DFT results

DFT-r2SCAN predicts that PCl3 (Pnma) has a high-frequency dielectric constant ε∞ (r2SCAN) of 2.84.
DFT-r2SCAN predicts that Co3VSi6 (P-4c2) has a calculated minimum vertical gap between the valence and conduction bands of 0.18 eV.